[HSE06 on r2SCAN geometries] amorphous gallium zinc oxide with an atomic Ga:Zn ratio of 5:1, Ga atom (neighbours O at 1.82, 1.83 and 1.84 Å; nearest metal Ga at 2.80 Å; 1.68 Å from the defect) at an O vacancy with one H 2.5 Å away (charge 0; as H on metal; the missing O was bonded to 2 Ga and 1 Zn; the metals nearest to the vacant site are Ga at 1.7 Å, Ga at 1.8 Å, Zn at 2.4 Å, Ga at 2.9 Å and Ga at 3.1 Å) (remark: not checked against measurements; a learned potential made the glass; this method's Ga and In couplings were 30 to 70% too small in two measured radicals; the isotropic part lacks core polarization; this form is never the stable one in HSE06): Ga-69 isotropic HFCC = 531 MHz, smallest-magnitude principal value of the ⁶⁹Ga hyperfine tensor = 475 MHz, intermediate-magnitude ⁶⁹Ga A-tensor principal component = 480 MHz, largest-magnitude ⁶⁹Ga A-tensor principal component = 637 MHz
[r2SCAN+rVV10] a shorted capacitor of wurtzite Al0.67Sc0.33N (0001) between Mo(110) electrodes, 8 cation planes thick, ordered alloy with zigzag chains of the rarer cation, bcc Mo strained to fit the film, single domain, with 1/3 O added for each outermost cation at its top interface, polarized toward the top interface, at the interface that the polarization points toward (remark: not checked against measurements; an interface reacted): interface distance d from the film's terminal cations to the electrode's first atomic layer = 2.88 Å, buckling of the first electrode layer = 0.35 Å, net charge of the nearer electrode half by Bader partitioning, normalised to interface area = 0.97 e/nm², mean Bader charge on the outermost nitrogen atoms of the film = -2.15 e, mean Bader charge on the outermost oxygen atoms of the film = -1.42 e, maximum height of the film's N atoms above its outermost cation plane = 1.73 Å
[r2SCAN molecular dynamics] bare GaP(110) slab, recoil ejection of Ga from the surface, single trajectory, Ga bonded to 3 P atoms of the slab and 0.60 Å lower than the highest atom, given 7.103 eV of kinetic energy along the outward normal, 1.25 nm² supercell, T = 0 K: upward displacement of the Ga atom at 109.97 fs = 3.52 Å, upward displacement of the Ga atom at 134.38 fs = 4.05 Å, upward displacement of the Ga atom at 159.42 fs = 4.51 Å
[rev-vdW-DF2] the reaction SiH2I2* → SiHI2* + H* on Ni/Si-terminated NiSi(111) precovered with 5.2 I per nm², 1.16 nm² cell (remark: this method missed its lab check on clean surfaces' barriers; the layer rearranges into a higher form than its reference, and a lower one may exist; an adsorbed state may be short-lived): activation barrier for the back reaction starting from separately adsorbed products = 0.66 eV
[r2SCAN+rVV10] cation-codoped polar orthorhombic HfO2 containing La (6.25% of cation sites) and V (6.25% of cation sites), no applied stress, random alloy modelled by one Hf28La2V2O64 SQS, single-domain, axis convention: 1 the longest axis, 3 parallel to P on the fluorite-referenced branch (remark: not checked against measurements): stiffness matrix element C11 = 311 GPa, stiffness matrix element C22 = 364 GPa, stiffness matrix element C33 = 376 GPa, stiffness matrix element C23 = 130 GPa, stiffness matrix element C13 = 101 GPa, stiffness matrix element C12 = 120 GPa
[HSE06 at r2SCAN's lattice] zincblende Si0.5Ge0.5, S-for-Si substitution, chemically ordered alloy, defect charge +1, point group Td (remark: the cell may be too small): ⟨d(S–Ge)⟩ (defect S, 4 neighbors, 64-site cell, 1 k-point) = 2.515 Å
[PBEsol on r2SCAN geometries] RuSi [Pm-3m], Al on Si's site (remark: not checked against measurements): heat of solution of aluminum (references: bulk Al and bulk Si) = -0.47 eV
[r2SCAN+rVV10] OSG network (SiCOH) of composition Si30C10O55H30 with a third as many CH3 groups as silicon atoms, reaction Si-CH3 + H2S → Si-SH + CH4 of one molecule with one Si-CH3 bond, averaged over 3 representative bonds (remark: barely checked against measurements; the glass is a bond-switching model; probably about 0.2 eV too low, to judge by coupled cluster on molecules; at some sites the saddle has a second imaginary mode): reaction barrier measured from the free molecule and the empty glass = 2.34 eV, reaction barrier measured from the molecule's most stable state beside the bond = 2.74 eV
[r2SCAN] Si3≡Si• dangling bond near the HfSiO4/Si(001) interface, 0.6 Å into the Si from interface 1, the upper (001) face of Si against HfSiO4, total charge +1, reaction: Si-H + H in a bond of the channel → bare Si + H2 (remark: one path at one site in one model; the H2 is bound to the site; the same calculation in HSE06 missed its lab check): transition-state energy ETS referenced to an isolated neutral DB, H2(g) and a hole at the silicon valence band edge = 0.60 eV, energy of the final state with respect to the bare neutral dangling bond, a free H2 molecule and a hole at the silicon valence band maximum = 0.15 eV
[r2SCAN] W-doped InGaZnO4 (R3m, 4% of Ga sites, 4.9×10²⁰ cm⁻³), Ga and Zn each in their own layers, supercell of neutral dopants, lattice constants from undoped r2SCAN, 3m dopant site, SOC not included (remark: not checked against measurements; another form is close in energy, and other methods may prefer it; one dopant per cell can't show mixed charge states): ratio of free-electron concentration to dopant concentration = 1
[r2SCAN+rVV10//rev-vdW-DF2] SiH2CH3* on acac-precovered CoSi(100) (mixed Co–Si termination, 2.6 acac ligands/nm²), 1.56 nm² cell, acac: acetylacetonate (remark: the same calculation in rev-vdW-DF2 missed its lab check on clean surfaces; the slab's lower magnetic state isn't used; the clean surface's cell may differ in width): adsorption energy difference from the bare surface (positive if weaker) = 1.36 eV
[G0W0@ωB97X-D3(BJ)//ωB97X-D3(BJ)] gaseous Sc(NMe2)3, name: tris(dimethylamido)scandium (remark: not checked against measurements): binding energy of the occupied level numbered 1 from the HOMO, degenerate sets counted once = 7.8 eV, binding energy of the occupied level numbered 2 from the HOMO, degenerate sets counted once = 8.0 eV, binding energy of the occupied level numbered 3 from the HOMO, degenerate sets counted once = 10.5 eV, binding energy of the occupied level numbered 4 from the HOMO, degenerate sets counted once = 10.9 eV, binding energy of the occupied level numbered 5 from the HOMO, degenerate sets counted once = 12.4 eV, binding energy of the occupied level numbered 6 from the HOMO, degenerate sets counted once = 12.8 eV
[r2SCAN] amorphous In-Ga-Zn oxide (In:Ga:Zn = 4:2:3), O atom (bonded to 2 In and 1 Zn; 3.75 Å from the defect) at an O vacancy with one H 3.4 Å away (charge -1; as H on metal; the missing O was bonded to 1 In, 1 Ga and 2 Zn; the metals nearest to the vacant site are In at 1.4 Å, In at 2.1 Å, In at 2.1 Å, Zn at 3.0 Å and Ga at 3.4 Å) (remark: such values missed their lab check; a learned potential made the glass; metals trap two of the electrons, and in HSE06 such forms are almost never as stable as charge +1): nuclear quadrupole coupling constant C_Q of ¹⁷O = 5.34 MHz, EFG tensor asymmetry = 0.57
[r2SCAN + transition-state theory with a kT/h prefactor] C dangling bond back-bonded to three C atoms near the SiO2/diamond(111) interface, 0.7 Å into the diamond from interface 1, total charge +1, reaction: C-H + H on an anion → bare C + H2 (remark: one path at one site in one model; not checked against measurements): common logarithm of the forward rate coefficient in s⁻¹, with zero-point correction, at 125 °C = -22.5, common logarithm of the forward rate coefficient in s⁻¹, with zero-point correction, at 400 °C = -7.8, log10 of the ZPE-corrected reverse rate constant in s⁻¹ at 125 °C = 8.2, log10 of the ZPE-corrected reverse rate constant in s⁻¹ at 400 °C = 10.3
[transition-state theory with Eckart tunneling on CCSD(T)//ωB97X-D3(BJ)] the gas-phase ligand exchange SiHCl3 + Ga(CH3)3 → SiHCl2CH3 + Ga(CH3)2Cl (remark: not checked against measurements; its basis overbinds saddles with such heavy atoms, so the barrier is probably too low): log10 rate constant (cm3 molecule-1 s-1, 100 °C, high-P limit) = -29.7, log10 rate constant (cm3 molecule-1 s-1, 200 °C, high-P limit) = -26.6, log10 rate constant (cm3 molecule-1 s-1, 300 °C, high-P limit) = -24.6, log10 rate constant (cm3 molecule-1 s-1, 400 °C, high-P limit) = -23.1
[ωB97X-D3(BJ)] the gas-phase ligand exchange Ir(hfac)(CO)2 + SiH2Cl2 → IrCl(CO)2 + SiH2ClOC(CF3)(CHC(CF3)(O)), hfac: hexafluoroacetylacetonate: length of the reacting Ir–O bond in the first reactant = 2.05 Å, Mayer bond order (MBO) of the reactive Ir–O bond in the first reactant = 0.88, atomic charge of Ir in the first reactant from Hirshfeld population analysis = 0.10 e, length of the reacting Si–Cl bond in the second reactant = 2.04 Å, Si-Cl Mayer BO (reacting bond, reactant 2) = 1.18, Si Hirshfeld charge (reactant 2) = 0.35 e
[r2SCAN-D4/SMD//B3LYP-D4] the aqueous cleavage of the Si-Si bond of SiF3-SiH2OH (a cluster model of silicon) by HF2⁻, 3 further explicit waters, etchant at 1 mol/L, associative path (remark: this method missed its lab check): free energy of the pre-reaction complex with respect to the isolated reactants at 25 °C = -0.1 kJ mol⁻¹, free energy of the Si–F bond-forming transition state TS1 relative to the isolated reactants at 25 °C = 2.7 kJ mol⁻¹, relative Gibbs energy of intermediate 1 (adduct, 25 °C, separated reactants = 0) = -33.1 kJ mol⁻¹, free energy of the Si–F bond-forming/H-transfer transition state TS2 at 25 °C relative to the reactants at infinite separation = -10.6 kJ mol⁻¹, second-intermediate free energy referenced to the free reactants (adduct, 25 °C) = -17.6 kJ mol⁻¹, TS3 Gibbs energy relative to the reactant asymptote, Si-Si bond rupture, 25 °C = 30.7 kJ mol⁻¹
[PBE0-D3(BJ)/SMD//B3LYP-D4 with 12 explicit outer waters] aqueous-phase reaction [Zr(OH)2(H2O)6]²⁺ + C3H4O4 → [Zr(C3H3O4)(OH)(H2O)4]²⁺ + 3 H2O, ligand, in any protonation state: malonate (remark: not checked against measurements, and ωB97M-V/SMD's mean absolute error on binding constants is 2.5 log units): logarithm of the equilibrium constant (log_10 K) at 25 °C = 7.1
[r2SCAN] amorphous Ga-Zn oxide (Ga:Zn = 1:5), Ga atom (bonded to 4 O and 1 H; to 4 O without the defect; 1.84 Å from the defect) at an O vacancy holding one H (charge -1; as H on metal; the missing O was bonded to 1 Ga and 3 Zn; nearest metals Ga at 1.6 Å, Zn at 1.8 Å, Zn at 2.1 Å, Zn at 2.7 Å and Ga at 3.2 Å) (remark: not checked against measurements; a learned potential made the glass; metals trap two of the electrons, and in HSE06 such forms are almost never as stable as charge +1; without the cell's charged background, about 0.2 eV higher per unit of positive charge; with the core hole its sign may differ): initial-state chemical shift of the Ga 1s binding energy from its mean in the defect-free film = 0.01 eV, Ga 1s binding energy shift without final-state effects, relative to the same atom in the absence of the defect = -0.15 eV
[ωB97M-V//ωB97X-D3(BJ)] gaseous Ir(SiClF2)Cl2: lowest-energy spin multiplicity = 3
[r2SCAN on HSE06 geometries] C (carbon) [Fd-3m], substitutional Cr, charge -1, spin 1/2, about D2d symmetry, nucleus: C with 3 C at 1.50 Å and 1 Cr at 1.78 Å, 1.78 Å from the atom with the most spin, mean of 4 alike: net spin within the atom's Voronoi cell = -0.004 electrons
[transition-state theory on PBEsol] Sn monomer at a close-packed step on Ta(110) (remark: the same calculation in r2SCAN+rVV10 missed its lab check on barriers): hopping rate per path for step descent at 25 °C = 0.0013 s⁻¹, hopping rate per path for step descent at 100 °C = 1.5 s⁻¹, hopping rate per path for step descent at 250 °C = 4400 s⁻¹, hopping rate per path for step descent at 400 °C = 370000 s⁻¹
[ωB97M-V//r2SCAN+rVV10] OH-terminated anatase TiO2(001) with 4.7 terminal OH groups per nm², reaction O-Ti(OEt)3* + H2O → O-Ti(OH)(OEt)2* + EtOH (co-reactant's ligand exchange; following O-H* + Ti(OEt)4 → O-Ti(OEt)3* + EtOH; the grafted Ti is bonded to one O and one OH of the surface), lateral cell area of 1.28 nm² (remark: r2SCAN+rVV10 missed its lab check on barriers): Ea from the adsorbed state = 0.79 eV, energy of the transition state above the separated reactants = 0.25 eV, Ea,rev (from adsorbed products) = 0.73 eV, energetic span δE, max(Ej − Ei) with state j after state i, desorption included = 0.79 eV
[r2SCAN with half a core hole] amorphous In-Ga-Zn oxide (In:Ga:Zn = 2:1:1), O atom (neighbours In at 2.10 Å (which has 6 O), Zn at 2.11 Å (4 O), In at 2.13 Å (6 O), In at 2.15 Å (5 O)), defect-free, quenched sample 7, 1 eV broadening, energy scale calibrated to ZnO's measured peak (remark: not checked against measurements; a learned potential made the glass): O K-edge XAS peak cross-section (1st of 2 peaks) = 0.91 Mb, absolute height of the 2nd of 2 peaks in the oxygen K-edge absorption spectrum = 1.06 Mb